DFT results

trigonal PtS₆Zr₂ [P-3m1], +1% [1-100] uniaxial strain
functional: MN15
calculated band gap E_g: 2.85 eV